C8H8BrNO2 (P21, No. 4), +6.75% shear strain between [100] and [010] | r2SCAN+D3(BJ) (remark: doubtful) | electron effective mass: 4.67 m0